DFT results

We ran HSE06 with spin–orbit coupling on the junction between Ga$_{0.5}$Al$_{0.5}$P and Al$_{0.0625}$Ga$_{0.9375}$As$_{0.8125}$P$_{0.1875}$ grown on GaP(001) and found that its conduction band offset of Al0.0625Ga0.9375As0.8125P0.1875 with respect to Ga0.5Al0.5P is 0.270 eV, its valence band offset of Ga0.5Al0.5P with respect to Al0.0625Ga0.9375As0.8125P0.1875 is -0.871 eV, its calculated energy gap of Ga0.5Al0.5P is 2.21 eV and its calculated energy gap of Al$_{0.0625}$Ga$_{0.9375}$As$_{0.8125}$P$_{0.1875}$ is 1.61 eV. We ran HSE06 with spin–orbit coupling on the junction between AlAs and Ga0.3125Al0.6875As grown on Ga0.3125Al0.6875As(110) and found that its conduction band offset of Ga0.3125Al0.6875As with respect to AlAs is 0.166 eV, its valence band offset of AlAs with respect to Ga0.3125Al0.6875As is -0.186 eV, its calculated energy gap of AlAs is 1.99 eV and its calculated energy gap of Ga0.3125Al0.6875As is 1.97 eV. We ran HSE06 with spin–orbit coupling on Si0.96875Sn0.03125/Si0.375Ge0.625 on Si(110) and found that its conduction band offset of Si$_{0.375}$Ge$_{0.625}$ with respect to Si$_{0.96875}$Sn$_{0.03125}$ is 0.154 eV, its valence band offset of Si$_{0.96875}$Sn$_{0.03125}$ with respect to Si$_{0.375}$Ge$_{0.625}$ is -0.527 eV, its calculated energy gap of Si$_{0.96875}$Sn$_{0.03125}$ is 0.948 eV and its calculated energy gap of Si$_{0.375}$Ge$_{0.625}$ is 0.575 eV. When the junction between In$_{0.4375}$Ga$_{0.5625}$As$_{0.75}$P$_{0.25}$ and In$_{0.875}$Al$_{0.0625}$Ga$_{0.0625}$As grown on In$_{0.375}$Al$_{0.625}$As(001) is calculated with HSE06 with spin–orbit coupling, the conduction band offset of In$_{0.875}$Al$_{0.0625}$Ga$_{0.0625}$As with respect to In$_{0.4375}$Ga$_{0.5625}$As$_{0.75}$P$_{0.25}$ is -0.257 eV, the valence band offset of In$_{0.4375}$Ga$_{0.5625}$As$_{0.75}$P$_{0.25}$ with respect to In$_{0.875}$Al$_{0.0625}$Ga$_{0.0625}$As is -0.188 eV, the calculated energy gap of In$_{0.4375}$Ga$_{0.5625}$As$_{0.75}$P$_{0.25}$ is 0.935 eV and the calculated energy gap of In$_{0.875}$Al$_{0.0625}$Ga$_{0.0625}$As is 0.490 eV. When the junction between LaScO$_{3}$ and CaHfO$_{3}$ grown on KTaO$_{3}$(001) is calculated with a dielectric-dependent hybrid with spin–orbit coupling (remark: this method failed a lab check: barrier for electrons), the conduction band offset of CaHfO$_{3}$ with respect to LaScO$_{3}$ is -0.0122 eV. We ran a dielectric-dependent hybrid with spin–orbit coupling on β-Al0.75In0.25GaO3/β-Al0.5In0.5GaO3 on β-AlIn0.5Ga0.5O3(010) and found that its conduction band offset of β-Al$_{0.5}$In$_{0.5}$GaO$_{3}$ with respect to β-Al$_{0.75}$In$_{0.25}$GaO$_{3}$ is -0.575 eV, its calculated energy gap of β-Al$_{0.75}$In$_{0.25}$GaO$_{3}$ is 5.47 eV and its calculated energy gap of β-Al$_{0.5}$In$_{0.5}$GaO$_{3}$ is 4.69 eV. We ran HSE06 with spin–orbit coupling on In0.5Al0.5As/In0.6875Ga0.3125As0.5625P0.4375 on InP(001) and found that its conduction band offset of In$_{0.6875}$Ga$_{0.3125}$As$_{0.5625}$P$_{0.4375}$ with respect to In$_{0.5}$Al$_{0.5}$As is -0.420 eV, its valence band offset of In$_{0.5}$Al$_{0.5}$As with respect to In$_{0.6875}$Ga$_{0.3125}$As$_{0.5625}$P$_{0.4375}$ is -0.125 eV, its calculated energy gap of In$_{0.5}$Al$_{0.5}$As is 1.43 eV and its calculated energy gap of In$_{0.6875}$Ga$_{0.3125}$As$_{0.5625}$P$_{0.4375}$ is 0.884 eV. When the junction between Al$_{0.375}$Ga$_{0.625}$As$_{0.0625}$Sb$_{0.9375}$ and InAs grown on GaSb(001) is calculated with HSE06 with spin–orbit coupling, the conduction band offset of InAs with respect to Al$_{0.375}$Ga$_{0.625}$As$_{0.0625}$Sb$_{0.9375}$ is -1.16 eV, the valence band offset of Al$_{0.375}$Ga$_{0.625}$As$_{0.0625}$Sb$_{0.9375}$ with respect to InAs is 0.410 eV, the calculated energy gap of Al$_{0.375}$Ga$_{0.625}$As$_{0.0625}$Sb$_{0.9375}$ is 1.01 eV and the calculated energy gap of InAs is 0.263 eV. We ran HSE06 with spin–orbit coupling on the junction between Al0.9375In0.0625N and Ga0.9375Al0.0625N grown on Ga0.9375Al0.0625N(0001) and found that its conduction band offset of Ga0.9375Al0.0625N with respect to Al0.9375In0.0625N is -0.896 eV, its calculated energy gap of Al0.9375In0.0625N is 4.75 eV and its calculated energy gap of Ga0.9375Al0.0625N is 3.36 eV. We ran HSE06 with spin–orbit coupling on InAs0.1875P0.8125/In0.875Ga0.125As0.875P0.125 on InP(001) and found that its conduction band offset of In$_{0.875}$Ga$_{0.125}$As$_{0.875}$P$_{0.125}$ with respect to InAs$_{0.1875}$P$_{0.8125}$ is -0.317 eV, its valence band offset of InAs$_{0.1875}$P$_{0.8125}$ with respect to In$_{0.875}$Ga$_{0.125}$As$_{0.875}$P$_{0.125}$ is -0.364 eV, its calculated energy gap of InAs$_{0.1875}$P$_{0.8125}$ is 1.17 eV and its calculated energy gap of In$_{0.875}$Ga$_{0.125}$As$_{0.875}$P$_{0.125}$ is 0.485 eV. We ran HSE06 with spin–orbit coupling on the junction between Mg$_{0.8125}$Cd$_{0.1875}$Se and Hg$_{0.4375}$Cd$_{0.5625}$S$_{0.9375}$Te$_{0.0625}$ grown on InP(001) and found that its conduction band offset of Hg0.4375Cd0.5625S0.9375Te0.0625 with respect to Mg0.8125Cd0.1875Se is -1.39 eV, its valence band offset of Mg0.8125Cd0.1875Se with respect to Hg0.4375Cd0.5625S0.9375Te0.0625 is -0.564 eV, its calculated energy gap of Mg0.8125Cd0.1875Se is 3.01 eV and its calculated energy gap of Hg$_{0.4375}$Cd$_{0.5625}$S$_{0.9375}$Te$_{0.0625}$ is 1.06 eV. When Zn0.125Cd0.875Se/Hg0.625Zn0.0625Cd0.3125Se on Zn0.25Cd0.75Se(001) is calculated with HSE06 with spin–orbit coupling, the conduction band offset of Hg$_{0.625}$Zn$_{0.0625}$Cd$_{0.3125}$Se with respect to Zn$_{0.125}$Cd$_{0.875}$Se is -0.777 eV, the valence band offset of Zn$_{0.125}$Cd$_{0.875}$Se with respect to Hg$_{0.625}$Zn$_{0.0625}$Cd$_{0.3125}$Se is -0.365 eV, the calculated energy gap of Zn$_{0.125}$Cd$_{0.875}$Se is 1.44 eV and the calculated energy gap of Hg$_{0.625}$Zn$_{0.0625}$Cd$_{0.3125}$Se is 0.294 eV. We ran HSE06 with spin–orbit coupling on Zn0.8125Mg0.1875S0.5625Te0.4375/ZnS0.1875Se0.8125 on GaAs(001) and found that its conduction band offset of ZnS$_{0.1875}$Se$_{0.8125}$ with respect to Zn$_{0.8125}$Mg$_{0.1875}$S$_{0.5625}$Te$_{0.4375}$ is -0.303 eV, its valence band offset of Zn$_{0.8125}$Mg$_{0.1875}$S$_{0.5625}$Te$_{0.4375}$ with respect to ZnS$_{0.1875}$Se$_{0.8125}$ is 0.543 eV, its calculated energy gap of Zn$_{0.8125}$Mg$_{0.1875}$S$_{0.5625}$Te$_{0.4375}$ is 2.16 eV and its calculated energy gap of ZnS$_{0.1875}$Se$_{0.8125}$ is 2.40 eV. When In0.875Al0.125P/In0.9375Ga0.0625As0.1875P0.8125 on InP(001) is calculated with HSE06 with spin–orbit coupling, the conduction band offset of In$_{0.9375}$Ga$_{0.0625}$As$_{0.1875}$P$_{0.8125}$ with respect to In$_{0.875}$Al$_{0.125}$P is -0.254 eV, the valence band offset of In$_{0.875}$Al$_{0.125}$P with respect to In$_{0.9375}$Ga$_{0.0625}$As$_{0.1875}$P$_{0.8125}$ is -0.127 eV, the calculated energy gap of In$_{0.875}$Al$_{0.125}$P is 1.57 eV and the calculated energy gap of In$_{0.9375}$Ga$_{0.0625}$As$_{0.1875}$P$_{0.8125}$ is 1.19 eV. We ran a dielectric-dependent hybrid with spin–orbit coupling on the junction between β-Ga$_{0.75}$Al$_{1.25}$O$_{3}$ and β-In$_{0.25}$Al$_{0.75}$GaO$_{3}$ grown on β-Ga$_{2}$O$_{3}$(010) and found that its conduction band offset of β-In0.25Al0.75GaO3 with respect to β-Ga0.75Al1.25O3 is -0.772 eV, its calculated energy gap of β-Ga0.75Al1.25O3 is 6.37 eV and its calculated energy gap of β-In0.25Al0.75GaO3 is 5.54 eV. We ran HSE06 with spin–orbit coupling on the junction between Si and Si$_{0.6875}$Ge$_{0.1875}$Sn$_{0.125}$ grown on Si$_{0.53125}$Ge$_{0.46875}$(001) and found that its conduction band offset of Si$_{0.6875}$Ge$_{0.1875}$Sn$_{0.125}$ with respect to Si is 0.319 eV, its valence band offset of Si with respect to Si$_{0.6875}$Ge$_{0.1875}$Sn$_{0.125}$ is -0.398 eV, its calculated energy gap of Si is 0.814 eV and its calculated energy gap of Si$_{0.6875}$Ge$_{0.1875}$Sn$_{0.125}$ is 0.735 eV. When the junction between Ge and In$_{0.3125}$Ga$_{0.6875}$As$_{0.5}$P$_{0.5}$ grown on Ge(110) is calculated with HSE06 with spin–orbit coupling (remark: this method failed a lab check: barrier for electrons), the conduction band offset of In$_{0.3125}$Ga$_{0.6875}$As$_{0.5}$P$_{0.5}$ with respect to Ge is 0.0642 eV. We ran HSE06 with spin–orbit coupling on the junction between AlSb$_{0.25}$As$_{0.75}$ and Al$_{0.9375}$Ga$_{0.0625}$As$_{0.5}$Sb$_{0.5}$ grown on GaAs$_{0.5}$Sb$_{0.5}$(001) and found that its conduction band offset of Al0.9375Ga0.0625As0.5Sb0.5 with respect to AlSb0.25As0.75 is 0.243 eV, its valence band offset of AlSb0.25As0.75 with respect to Al0.9375Ga0.0625As0.5Sb0.5 is -0.182 eV, its calculated energy gap of AlSb0.25As0.75 is 1.51 eV and its calculated energy gap of Al$_{0.9375}$Ga$_{0.0625}$As$_{0.5}$Sb$_{0.5}$ is 1.57 eV. We ran HSE06 with spin–orbit coupling on In0.0625Al0.9375As/ZnS0.375Se0.625 on GaAs(110) (remark: this method failed a lab check: barrier for electrons) and found that its conduction band offset of ZnS$_{0.375}$Se$_{0.625}$ with respect to In$_{0.0625}$Al$_{0.9375}$As is -0.210 eV. We ran a dielectric-dependent hybrid with spin–orbit coupling on the junction between Pb$_{0.5}$Ba$_{0.5}$ZrO$_{3}$ and Pb$_{0.5}$Ba$_{0.5}$SnO$_{3}$ grown on BaSnO$_{3}$(001) (remark: this method failed a lab check: barrier for electrons) and found that its conduction band offset of Pb0.5Ba0.5SnO3 with respect to Pb0.5Ba0.5ZrO3 is -2.03 eV. When CaHfO3/Ca0.5Pb0.5HfO3 on KNbO3(001) is calculated with a dielectric-dependent hybrid with spin–orbit coupling (remark: this method failed a lab check: barrier for electrons), the conduction band offset of Ca$_{0.5}$Pb$_{0.5}$HfO$_{3}$ with respect to CaHfO$_{3}$ is -0.935 eV. We ran a dielectric-dependent hybrid with spin–orbit coupling on the junction between β-Ga$_{1.75}$Al$_{0.25}$O$_{3}$ and β-Ga$_{2}$O$_{3}$ grown on β-Al$_{0.75}$In$_{0.5}$Ga$_{0.75}$O$_{3}$(010) and found that its conduction band offset of β-Ga2O3 with respect to β-Ga1.75Al0.25O3 is -0.223 eV, its calculated energy gap of β-Ga1.75Al0.25O3 is 5.06 eV and its calculated energy gap of β-Ga$_{2}$O$_{3}$ is 4.87 eV. We ran HSE06 with spin–orbit coupling on InAs/In0.75Al0.25As0.1875P0.8125 on In0.75Al0.25As(001) and found that its conduction band offset of In$_{0.75}$Al$_{0.25}$As$_{0.1875}$P$_{0.8125}$ with respect to InAs is 0.692 eV, its valence band offset of InAs with respect to In$_{0.75}$Al$_{0.25}$As$_{0.1875}$P$_{0.8125}$ is 0.401 eV, its calculated energy gap of InAs is 0.316 eV and its calculated energy gap of In$_{0.75}$Al$_{0.25}$As$_{0.1875}$P$_{0.8125}$ is 1.41 eV. When In0.3125Al0.6875As0.3125Sb0.6875/In0.3125Al0.4375Ga0.25As0.4375Sb0.5625 on GaSb(001) is calculated with HSE06 with spin–orbit coupling, the conduction band offset of In$_{0.3125}$Al$_{0.4375}$Ga$_{0.25}$As$_{0.4375}$Sb$_{0.5625}$ with respect to In$_{0.3125}$Al$_{0.6875}$As$_{0.3125}$Sb$_{0.6875}$ is -0.446 eV, the valence band offset of In$_{0.3125}$Al$_{0.6875}$As$_{0.3125}$Sb$_{0.6875}$ with respect to In$_{0.3125}$Al$_{0.4375}$Ga$_{0.25}$As$_{0.4375}$Sb$_{0.5625}$ is -0.0118 eV, the calculated energy gap of In$_{0.3125}$Al$_{0.6875}$As$_{0.3125}$Sb$_{0.6875}$ is 1.34 eV and the calculated energy gap of In$_{0.3125}$Al$_{0.4375}$Ga$_{0.25}$As$_{0.4375}$Sb$_{0.5625}$ is 0.880 eV. When In0.25Al0.75P/GaAs0.5P0.5 on Al0.9375Ga0.0625P(110) is calculated with HSE06 with spin–orbit coupling, the conduction band offset of GaAs$_{0.5}$P$_{0.5}$ with respect to In$_{0.25}$Al$_{0.75}$P is 0.510 eV, the valence band offset of In$_{0.25}$Al$_{0.75}$P with respect to GaAs$_{0.5}$P$_{0.5}$ is -0.658 eV, the calculated energy gap of In$_{0.25}$Al$_{0.75}$P is 1.94 eV and the calculated energy gap of GaAs$_{0.5}$P$_{0.5}$ is 1.79 eV. When the junction between Ga$_{0.6875}$In$_{0.3125}$As and GaAs grown on GaAs(001) is calculated with HSE06 with spin–orbit coupling, the conduction band offset of GaAs with respect to Ga0.6875In0.3125As is 0.288 eV, the valence band offset of Ga0.6875In0.3125As with respect to GaAs is 0.138 eV, the calculated energy gap of Ga0.6875In0.3125As is 0.878 eV and the calculated energy gap of GaAs is 1.30 eV. We ran HSE06 with spin–orbit coupling on the junction between Al$_{0.8125}$In$_{0.1875}$As and In$_{0.6875}$Al$_{0.125}$Ga$_{0.1875}$As grown on InP(001) and found that its conduction band offset of In0.6875Al0.125Ga0.1875As with respect to Al0.8125In0.1875As is -0.722 eV, its valence band offset of Al0.8125In0.1875As with respect to In0.6875Al0.125Ga0.1875As is -0.323 eV, its calculated energy gap of Al0.8125In0.1875As is 1.75 eV and its calculated energy gap of In$_{0.6875}$Al$_{0.125}$Ga$_{0.1875}$As is 0.708 eV. We ran HSE06 with spin–orbit coupling on the junction between AlSb and InSb$_{0.3125}$As$_{0.6875}$ grown on AlSb(001) (remark: a layer has next to no gap) and found that its conduction band offset of InSb0.3125As0.6875 with respect to AlSb is -1.38 eV, its valence band offset of AlSb with respect to InSb0.3125As0.6875 is -0.160 eV and its calculated energy gap of AlSb is 1.54 eV. We ran HSE06 with spin–orbit coupling on the junction between AlAs and Ga$_{0.125}$Al$_{0.875}$As grown on GaAs(001) and found that its conduction band offset of Ga0.125Al0.875As with respect to AlAs is 0.0705 eV, its valence band offset of AlAs with respect to Ga0.125Al0.875As is -0.0772 eV, its calculated energy gap of AlAs is 1.97 eV and its calculated energy gap of Ga0.125Al0.875As is 1.96 eV. We ran HSE06 with spin–orbit coupling on the junction between Si and Ge$_{0.59375}$Si$_{0.40625}$ grown on Si(110) and found that its conduction band offset of Ge0.59375Si0.40625 with respect to Si is 0.136 eV, its valence band offset of Si with respect to Ge0.59375Si0.40625 is -0.643 eV, its calculated energy gap of Si is 1.12 eV and its calculated energy gap of Ge0.59375Si0.40625 is 0.616 eV. We ran HSE06 with spin–orbit coupling on the junction between Ge and Si$_{0.34375}$Ge$_{0.53125}$Sn$_{0.125}$ grown on Ge(001) and found that its conduction band offset of Si$_{0.34375}$Ge$_{0.53125}$Sn$_{0.125}$ with respect to Ge is -0.000405 eV, its valence band offset of Ge with respect to Si$_{0.34375}$Ge$_{0.53125}$Sn$_{0.125}$ is 0.102 eV, its calculated energy gap of Ge is 0.716 eV and its calculated energy gap of Si$_{0.34375}$Ge$_{0.53125}$Sn$_{0.125}$ is 0.817 eV. We ran HSE06 with spin–orbit coupling on Hg0.4375Cd0.5625S0.375Se0.625/In0.8125Al0.1875As on Zn0.0625Cd0.9375Se(110) (remark: this method failed a lab check: barrier for electrons) and found that its conduction band offset of In$_{0.8125}$Al$_{0.1875}$As with respect to Hg$_{0.4375}$Cd$_{0.5625}$S$_{0.375}$Se$_{0.625}$ is 0.301 eV.